{"compound": "α-cristobalite SiO2(101) with a single-silanol density of 4.9 nm⁻²", "system": "band of the Si-O stretch of OH bonded to Si (mixed with the motion of the slab's own bonds; 2 modes per cell) at the reacting site after the step O-HfI3* + H2O → O-HfI2(OH)* + HI (earlier: HfI4 binds at O-H and loses I as HI), cell covering 1.6 square nanometres", "method": "rev-vdW-DF2", "remark": "the product may have lower forms", "average interatomic distance in the bonds that stretch [Å]": 1.631}